Simulation summary

Formula, Symmetry, Functional, Calculated least direct gap [eV], Calculated band gap with spin-orbit coupling [eV]
triclinic C26H22Bi2Br6S4, P-1, r2SCAN+rVV10, 2.21, 1.62